A surface F atom (bonded to 2 Hf, and to Zr of the adsorbate; 0.4 Å below the adsorbate-free surface's top heavy atom; F-Hf 2.13 to 2.18 Å, F-adsorbate Zr 2.26 Å) beside intact adsorbed Zr(NMe2)4 on fluorinated monoclinic HfO$_2$(-111) surface (18.3 F/nm²) (surface coverage 0.76 nm⁻²) was studied in r2SCAN ΔSCF on r2SCAN+rVV10 geometries (remark: its lab check passed, but had no case like this; the surface is metastable, as it has a lower form; a bond of the surface opens), where its F 1s BE (vs. E$_{vac}$ of the adsorbate-free surface, one-point calibration to experiment) equals 693.35 eV.
Within r2SCAN+rVV10 with HSE06 band edges, Mn on Hf's site in 1T-HfS2 (P-3m1) (in the growth that favours it most, with chemical potentials relative to the elements of -2.13 eV for Mn and -5.01 eV for Hf) (remark: not checked against measurements) is found to have an E$_f$(q = 0, E$_F$ = E$_{VBM}$) of 0.58 eV, an E$_f$(q = -1, E$_F$ = E$_{VBM}$) of 1.63 eV and a formation energy with the Fermi level at midgap of 0.58 eV.